Computed values

Cu6F24LiTl8Y [Pm-3]; r²SCAN; calculated bandgap energy: 1.2 eV